dissociation of adsorbed CH3C(C)CH3 into adsorbed CH3C(C)CH2 and H on Mo(110) / rev-vdW-DF2 / C-H bond length in the transition state (breaking bond): 1.45 Å / rigid-slab imaginary frequency at the first-order saddle point, given as a positive number: 874 cm^-1 / net adsorbate charge at the transition state from Bader analysis: -1.12 e / change in forward activation energy on including zero-point energy: -0.13 eV
H atom transfer from adsorbed CH2CH to the Si-terminated CoSi2(111) surface, leaving C2H2* / rev-vdW-DF2 / C-H bond length in the transition state (breaking bond): 1.59 Å / rigid-slab imaginary frequency at the first-order saddle point, given as a positive number: 1300 cm^-1 / net adsorbate charge at the transition state from Bader analysis: -1.42 e / change in forward activation energy on including zero-point energy: -0.17 eV
CHCHC(O)CHCCHC* + O* -> CCHC(O)CHCCHC* + OH* on Ru (0001) / rev-vdW-DF2 / C-H bond length in the transition state (breaking bond): 1.51 Å / H-O bond length in the transition state (forming bond): 1.29 Å / rigid-slab imaginary frequency at the first-order saddle point, given as a positive number: 1628 cm^-1 / net adsorbate charge at the transition state from Bader analysis: -2.31 e / change in forward activation energy on including zero-point energy: -0.13 eV
the reaction C2H4* + O* → CH2CH* + OH* on Co(0001) / rev-vdW-DF2 / C-H bond length in the transition state (breaking bond): 1.50 Å / H-O bond length in the transition state (forming bond): 1.24 Å / rigid-slab imaginary frequency at the first-order saddle point, given as a positive number: 1512 cm^-1 / net adsorbate charge at the transition state from Bader analysis: -1.19 e / change in forward activation energy on including zero-point energy: -0.14 eV
H loss from cyclo[C(CCH)CCHCHCH]* to the surface, giving cyclo[C(CC)CCHCHCH]* + H*, on Al/Ni-terminated NiAl(110) / rev-vdW-DF2 / C-H bond length in the transition state (breaking bond): 1.60 Å / rigid-slab imaginary frequency at the first-order saddle point, given as a positive number: 845 cm^-1 / net adsorbate charge at the transition state from Bader analysis: -2.17 e / change in forward activation energy on including zero-point energy: -0.13 eV
dissociation of adsorbed CH2CH2OH into adsorbed CH2CHOH and H on Ir(111) / rev-vdW-DF2 / C-H bond length in the transition state (breaking bond): 1.67 Å / rigid-slab imaginary frequency at the first-order saddle point, given as a positive number: 516 cm^-1 / net adsorbate charge at the transition state from Bader analysis: 0.13 e / change in forward activation energy on including zero-point energy: -0.19 eV
H atom transfer from adsorbed CH3C to the Si-terminated NbSi2(10-12) surface, leaving CH2C* / rev-vdW-DF2 (remark: the barrier may be too low, as DFT didn't follow the whole path) / C-H bond length in the transition state (breaking bond): 1.62 Å / rigid-slab imaginary frequency at the first-order saddle point, given as a positive number: 752 cm^-1 / net adsorbate charge at the transition state from Bader analysis: -1.61 e / change in forward activation energy on including zero-point energy: -0.16 eV
the reaction CH3N(C)CH2* → CH3N(C)CH* + H* on Rh(111) / rev-vdW-DF2 / C-H bond length in the transition state (breaking bond): 1.56 Å / rigid-slab imaginary frequency at the first-order saddle point, given as a positive number: 798 cm^-1 / net adsorbate charge at the transition state from Bader analysis: -0.28 e / change in forward activation energy on including zero-point energy: -0.17 eV
the reaction CH2CHCH* → CH2CHC* + H* on Co/Si-terminated CoSi(100) / rev-vdW-DF2 / C-H bond length in the transition state (breaking bond): 1.56 Å / rigid-slab imaginary frequency at the first-order saddle point, given as a positive number: 775 cm^-1 / net adsorbate charge at the transition state from Bader analysis: -1.38 e / change in forward activation energy on including zero-point energy: -0.17 eV
decomposition of surface-bound CH to atomic C and H on the silicon-terminated (10-12) facet of TaSi2 / rev-vdW-DF2 (remark: the surface itself rearranges) / C-H bond length in the transition state (breaking bond): 1.69 Å / rigid-slab imaginary frequency at the first-order saddle point, given as a positive number: 1102 cm^-1 / net adsorbate charge at the transition state from Bader analysis: -1.69 e / change in forward activation energy on including zero-point energy: -0.15 eV
the reaction Zr(N(CH3)2)4* → Zr(CH3NCH2)(N(CH3)2)3* + H* on Si-terminated ZrSi2(021) (axes c < a < b) / rev-vdW-DF2 / C-H bond length in the transition state (breaking bond): 1.45 Å / rigid-slab imaginary frequency at the first-order saddle point, given as a positive number: 1029 cm^-1 / net adsorbate charge at the transition state from Bader analysis: -1.36 e / change in forward activation energy on including zero-point energy: -0.17 eV
bond-breaking step that turns adsorbed CHC into adsorbed C2 plus hydrogen adatom on Al/Sc-terminated Al3Sc(111) / rev-vdW-DF2 (remark: the surface itself rearranges) / C-H bond length in the transition state (breaking bond): 1.58 Å / rigid-slab imaginary frequency at the first-order saddle point, given as a positive number: 1075 cm^-1 / net adsorbate charge at the transition state from Bader analysis: -3.04 e / change in forward activation energy on including zero-point energy: -0.13 eV
the reaction dmbd* → CH3C(CH)C(CH2)CH3* + H* on Ru/Si-terminated CsCl-type RuSi(110), dmbd: 2,3-dimethylbutadiene / rev-vdW-DF2 / C-H bond length in the transition state (breaking bond): 1.78 Å / rigid-slab imaginary frequency at the first-order saddle point, given as a positive number: 721 cm^-1 / net adsorbate charge at the transition state from Bader analysis: -1.04 e / change in forward activation energy on including zero-point energy: -0.18 eV
Ti(CH3CH(CH2)CH3)I3* → Ti(CH3C(CH2)CH3)I3* + H* on the Al-terminated Al3Ti(110) surface / rev-vdW-DF2 (remark: further bonds break past the saddle) / C-H bond length in the transition state (breaking bond): 1.85 Å / rigid-slab imaginary frequency at the first-order saddle point, given as a positive number: 627 cm^-1 / net adsorbate charge at the transition state from Bader analysis: -1.84 e / change in forward activation energy on including zero-point energy: -0.23 eV
the reaction cyclo[CH2CH2CH2CH2CH]* → cyclo[CH2CH2CH2CHCH]* + H* on Ni(111) / rev-vdW-DF2 / C-H bond length in the transition state (breaking bond): 1.44 Å / rigid-slab imaginary frequency at the first-order saddle point, given as a positive number: 774 cm^-1 / net adsorbate charge at the transition state from Bader analysis: -0.22 e / change in forward activation energy on including zero-point energy: -0.12 eV
the reaction CH3NCH* → CH3NC* + H* on Al/Ir-terminated IrAl(110) / rev-vdW-DF2 / C-H bond length in the transition state (breaking bond): 1.42 Å / rigid-slab imaginary frequency at the first-order saddle point, given as a positive number: 625 cm^-1 / net adsorbate charge at the transition state from Bader analysis: -0.64 e / change in forward activation energy on including zero-point energy: -0.17 eV
bond-breaking step that turns adsorbed CH3O into adsorbed HCHO plus hydrogen adatom on N/Ti-terminated TiN(100) / rev-vdW-DF2 / C-H bond length in the transition state (breaking bond): 1.61 Å / rigid-slab imaginary frequency at the first-order saddle point, given as a positive number: 400 cm^-1 / net adsorbate charge at the transition state from Bader analysis: -0.59 e / change in forward activation energy on including zero-point energy: -0.12 eV
H atom transfer from adsorbed CH3CH(CH3)NCCH2 to the Si-terminated NiSi2(111) surface, leaving CH3C(CH3)NCCH2* / rev-vdW-DF2 / C-H bond length in the transition state (breaking bond): 1.66 Å / rigid-slab imaginary frequency at the first-order saddle point, given as a positive number: 705 cm^-1 / net adsorbate charge at the transition state from Bader analysis: -2.09 e / change in forward activation energy on including zero-point energy: -0.18 eV
the reaction CH3CN* + O* → CH2CN* + OH* on W(110) / rev-vdW-DF2 / C-H bond length in the transition state (breaking bond): 1.52 Å / H-O bond length in the transition state (forming bond): 1.17 Å / rigid-slab imaginary frequency at the first-order saddle point, given as a positive number: 1175 cm^-1 / net adsorbate charge at the transition state from Bader analysis: -2.25 e / change in forward activation energy on including zero-point energy: -0.16 eV
elementary step CH3CH(CH3)O* → CH3C(CH3)O* + H* over the silicon-terminated (021) facet of C49-phase TiSi2 (axis convention a < c < b) / rev-vdW-DF2 / C-H bond length in the transition state (breaking bond): 1.60 Å / rigid-slab imaginary frequency at the first-order saddle point, given as a positive number: 438 cm^-1 / net adsorbate charge at the transition state from Bader analysis: -0.72 e / change in forward activation energy on including zero-point energy: -0.18 eV
cleavage of hydrogen from surface-bound CH2CH, with CH2C and H both staying adsorbed, on tetragonal MoSi2(112) terminated by silicon / rev-vdW-DF2 (remark: the surface itself rearranges) / C-H bond length in the transition state (breaking bond): 1.69 Å / rigid-slab imaginary frequency at the first-order saddle point, given as a positive number: 863 cm^-1 / net adsorbate charge at the transition state from Bader analysis: -1.82 e / change in forward activation energy on including zero-point energy: -0.15 eV
the reaction Ni(iPr-dad)* → Ni(CH3CH(CH3)NCHCHNC(CH3)CH3)* + H* on Ni/Si-terminated NiSi(111), iPr-dad: 1,4-diisopropyl-1,4-diazabutadiene / rev-vdW-DF2 (remark: the barrier may be far too high, as the path may not begin at the reactant's lowest pose) / C-H bond length in the transition state (breaking bond): 1.56 Å / rigid-slab imaginary frequency at the first-order saddle point, given as a positive number: 612 cm^-1 / net adsorbate charge at the transition state from Bader analysis: -1.49 e / change in forward activation energy on including zero-point energy: -0.19 eV
reaction Mo((CH3)3CN)2(N(CH3)2)2* → Mo(CH3C(CH2)(CH3)N)((CH3)3CN)(N(CH3)2)2* + H* on Si-terminated Mo3Si(110) / rev-vdW-DF2 / C-H bond length in the transition state (breaking bond): 1.46 Å / rigid-slab imaginary frequency at the first-order saddle point, given as a positive number: 1446 cm^-1 / net adsorbate charge at the transition state from Bader analysis: -1.64 e / change in forward activation energy on including zero-point energy: -0.20 eV